Computed values

| Formula | Space group | System | Functional | Remark | Result |
|---|---|---|---|---|---|
| heavily titanium-doped 4H-SiC (P6_3mc) with 1.56% carbon-site substitution (7.6×10²⁰ cm⁻³) | - | periodic array of neutral dopants, site beside 4 Si (quasi-cubic), at the undoped r2SCAN lattice, site symmetry m, no spin-orbit coupling | TASK on r2SCAN geometries | not checked against measurements | computed mean energy of the second-lowest impurity band in the gap (above the valence band edge) 1.93 eV; computed bottom of the second-lowest impurity band in the gap (above the valence band edge) 1.82 eV; computed top of the second-lowest impurity band in the gap (above the valence band edge) 2.01 eV; filling of the second-lowest impurity band in the gap 100 %; share on Ti of the second-lowest impurity band in the gap 49 %; share on Ti's neighbors of the second-lowest impurity band in the gap 23 % |
| α-Si3N4 | P31c | interstitial Al | HSE06 | - | distance from the Al atom to its nearest neighbour, N (charge -5) 1.80 Å |
| wurtzite BeO | P63mc | B on Be's site, net spin 0 μB at charge -3 and 1 μB at charge -4, in a metastable form at charge -3 | HSE06 | the same atoms are lower as another defect; an unsure charge correction | mass-weighted displacement ΔQ between the charge states (-3/-4) 2.05 amu^½ Å; largest displacement of an atom between the charge states (-3/-4) 0.49 Å |
| HF/H3O⁺ etching of the Si-H bond of the SiH(GeH3)2-H cluster (model for SiGe) in water | - | 3 further explicit waters, etchant at 1 mol/L, its parts already together, direct path with no adduct | LC-ωPBE-D3(BJ)/SMD//B3LYP-D4 | this method missed its lab check; the change with temperature is unreliable | log10 of the Eyring rate per bond in s⁻¹ (80 °C, 1 mol/L of preassociated etchant) -3.8 |
| a Si dangling bond (backed by three C) near the interface of nitrided SiO2 on the polar faces of 4H-SiC | - | 0.7 Å into the 4H-SiC from interface 1, the Si face, (0001), of 4H-SiC against nitrided SiO2, total charge 0, reaction: Si• + HCl → Si-Cl + H | r2SCAN | one path at one site in one model; not checked against measurements | forward barrier 0.15 eV; reverse barrier 0.59 eV; reaction energy (final less initial state) -0.44 eV |
| α-alumina | R-3c | Cu in an interstitial position next to N substituting for O, charge +3, spin 3/2, about C1 symmetry, nucleus: O with 4 Al at 1.85 to 1.98 Å, 2.58 Å from the atom with the most spin | HSE06 | - | net p spin on the atom (in its PAW sphere) 0.051 electrons |
| gaseous MnCp(CO)2(PH3) | - | name: dicarbonyl(cyclopentadienyl)(phosphine)manganese | ωB97M-V without VV10//ωB97X-D3(BJ) | not checked against measurements | mean static electronic polarizability 19.7 Å³ |
| reaction SiH4* → SiH3* + H* on Si-terminated PtSi(011) (axes b < a < c) precovered with 3.8 CH2CHCH2 per nm² | - | 1.58 nm² cell | r2SCAN+rVV10//rev-vdW-DF2 | the same calculation in rev-vdW-DF2 missed its lab check on clean surfaces' barriers; the barrier may be too low, as DFT didn't follow the whole path | activation barrier from the adsorbed reactant 0.56 eV; reverse activation barrier from the separately adsorbed products 1.08 eV; energy of the transition state relative to the gas-phase reactant 0.28 eV |
| TiSi | Pnma | S trapped at a vacancy of Ti, S next to 1 Si and 4 Ti, host Si displaced off the lattice sites | RPBE on rescaled r2SCAN geometries | not checked against measurements | binding energy of interstitial S to the vacancy (positive if they attract, without zero-point energy) 2.78 eV; binding energy of interstitial S to the vacancy (positive if they attract, with zero-point energy from r2SCAN) 2.79 eV |
| 4H-SiC | P63mc | Si on C's site next to interstitial O, 4H polytype, charge -1, spin 1/2, on the hexagonal site of C, about Cs symmetry | r2SCAN on HSE06 geometries | this charge is never the stable one | net spin on all the C atoms 0.21 electrons; net spin on all the O atoms 0.14 electrons; net spin on all the Si atoms 0.65 electrons |
| single In adatom at a close-packed step of fcc Co(100) | - | - | transition-state theory on r2SCAN+rVV10 with RPBE's prefactor | this method missed its lab check on barriers; the program warned about an electronic state | rate per path of hopping on the terrace (25 °C) 2.9e+07 s⁻¹; rate per path of hopping on the terrace (100 °C) 2.6e+08 s⁻¹; rate per path of hopping on the terrace (250 °C) 3.4e+09 s⁻¹; rate per path of hopping on the terrace (400 °C) 1.4e+10 s⁻¹ |
| a Ge dangling bond (backed by three Ge) near the interface of GeO2 on Ge(001) | - | 0.9 Å into the Ge from interface 1, total charge 0, reaction: Ge• + H2O → Ge-OH + H | HSE06 | one path at one site in one model; the bonds that change differ from those named; the released atom ends up bonded, not free; an end point may not be fully relaxed; may include a change elsewhere in the stack; the path dips below its end; not checked against measurements | energy of the final state relative to the neutral dangling bond alone and H2O in the gas 1.37 eV |
| amorphous SrTiO3 | - | reaction Ti-O + NH3 → Ti-NH2 + H-O of one molecule with one Ti-O bond, lowest found in a search over such bonds | PBE0-D3(BJ) on r2SCAN+rVV10 geometries | the same calculation in r2SCAN+rVV10 missed its lab check on reaction energies; a learned potential made the glass; the search is unsure in glasses with a metal; the attacked bond doesn't fully break | reaction energy (from the free gas and the empty glass, negative if favourable) -0.23 eV |
| amorphous mixed oxide of indium, gallium and zinc in the atomic proportions 1:4:1 | - | Zn atom (bonded to 4 O; 3.74 Å from the defect) at an O vacancy (charge +2; the missing O was bonded to 1 In and 3 Ga; nearest metals Ga at 2.1 Å, Ga at 2.2 Å, Ga at 2.3 Å, In at 2.5 Å and Ga at 3.1 Å) | LAK on r2SCAN geometries | such values missed their lab check; a learned potential made the glass; includes a lasting rearrangement of the glass | quadrupole coupling C_Q of ⁶⁷Zn 21.9 MHz |
| fluorinated anatase-phase TiO2(001) with 4.7 nm⁻² of terminal F, after replacing 4.7 nm⁻² O by 2 F each | - | reaction O(surface) + 2 HF(g) → 2 F(surface) + H2O(g), 1.28 nm² cell | HSE06//r2SCAN+rVV10 | not checked against measurements; a rebuilt layer, which a real surface needn't reach | mean reaction energy (from zero up to this coverage) -1.16 eV; mean reaction energy (from 3.1 per nm² up to this coverage) -1.21 eV |
| amorphous phase of GeSe2 | - | reaction Ge-Se + H2 → Ge-H + H-Se of one molecule with one Ge-Se bond, at one 2.38 Å bond picked as typical, with the attacked Ge bonded to 4 Se, and the leaving Se to 2 Ge at an angle of 80° to the bond, in the product | r2SCAN+rVV10 | a learned potential made the glass | distance from the attacked Ge to the leaving Se 3.21 Å; distance from the attacked Ge to the molecule's attacking H 1.54 Å; distance from the molecule's attacking H to the transferred H 4.09 Å; distance from the leaving Se to the transferred H 1.48 Å |
| SiH3SiH2SiH2 adsorbed on Si-terminated tetragonal WSi2(112) precovered with 9.6 Si per nm² | - | 1.24 nm² cell | optB88-vdW//rev-vdW-DF2 | the same calculation in rev-vdW-DF2 missed its lab check on clean surfaces; the surface itself rearranges | formation energy (against SiH4(g) and H2(g)) -1.07 eV; change in adsorption energy from the clean surface (positive if weaker) 0.03 eV |
| beta-gallium oxide | C2/m | Li in an interstitial position next to Ca substituting for Ga, in its lowest form at each charge | HSE06 | not checked against measurements | lowest principal value of the elastic dipole (positive if it expands the crystal) (charge 0) 12.4 eV; middle principal value of the elastic dipole (positive if it expands the crystal) (charge 0) 21.2 eV; highest principal value of the elastic dipole (positive if it expands the crystal) (charge 0) 25.9 eV |
| F on O's site in amorphous In-Ga-Zn oxide (In:Ga:Zn = 2:3:1) | - | at an O site originally bonded to Ga at 1.88 Å, Ga at 2.02 Å, Zn at 2.12 Å, In at 2.22 Å, Fermi level at the conduction band minimum, against ½F2 and ½O2 | HISS | a learned potential made the glass; not checked against measurements; one site in one model; includes a lasting rearrangement of the glass | formation energy (charge +1) -0.73 eV |
| surface-hydroxylated m-ZrO2(-111) (4.5 OH_br/nm²) | - | surface O atom (bonded to 3 Zr, and to Si of the adsorbate; 0.8 Å below the adsorbate-free surface's top heavy atom) beside intact adsorbed Si(nPr)(OMe)3, coverage 0.75 per nm² | PBEsol ΔSCF on r2SCAN+rVV10 geometries | its lab check passed, but had no case like this; a bond of the surface opens | core-level O 1s binding energy (from the vacuum level of the adsorbate-free surface, calibrated to one measured line) 535.74 eV; core-level O 1s binding-energy shift (relative to the substrate's own line) 0.91 eV |
| a-GaZnO (Ga:Zn = 1:5) | - | O atom (bonded to 2 Ga and 1 Zn; 2.66 Å from the defect) at interstitial H (charge -1; as H on metal; nearest metals Zn at 1.6 Å, Ga at 1.7 Å, Ga at 3.1 Å, Zn at 3.2 Å and Zn at 3.4 Å) | r2SCAN | not checked against measurements; a learned potential made the glass; usually not the lowest form at this charge; without the cell's charged background, about 0.2 eV higher per unit of positive charge; with the core hole its sign may differ | initial-state O 1s binding-energy shift (relative to its element's mean in the defect-free film) 0.03 eV; initial-state O 1s binding-energy shift (relative to the same atom without the defect) -0.27 eV |
| N vacancy with added H and F near the interface of Al2O3 on GaN(0001) | - | 1.5 Å into the GaN from interface 1, the Ga face, (0001), of GaN against Al2O3 | HISS | one site in one model; the defect moves or rebonds away from this site; includes a wider rearrangement of the stack; not checked against measurements | binding energy (positive if bound) relative to a free H atom and a free F atom (charge +1 before and after) 5.97 eV |
| clean (010) face of orthorhombic NiSi (Pnma, shortest axis b) | - | C atom (bonded to H and 2 C) of intact adsorbed CpH, coverage 0.89 per nm² | PBEsol ΔSCF on r2SCAN+rVV10 geometries | not checked against measurements; the thin slab distorts; the surface is metastable, as it has a lower form | core-level C 1s binding-energy shift (relative to C bonded to H and 2 C in gaseous CpH, 1.35 and 1.46 Å from its heavy neighbours, after adding the adsorbate-free surface's work function) -1.57 eV |
| rutile MgF2 | P42/mnm | Bi on Mg's site | HSE06 | - | distance from the Bi atom to its nearest neighbour, F (charge 0) 2.25 Å; displacement of the Bi atom from the lattice site (charge 0) 0.02 Å; distance from the Bi atom to its nearest neighbour, F (charge -1) 2.26 Å; displacement of the Bi atom from the lattice site (charge -1) 0.04 Å; distance from the Bi atom to its nearest neighbour, F (charge -2) 2.28 Å; displacement of the Bi atom from the lattice site (charge -2) 0.91 Å |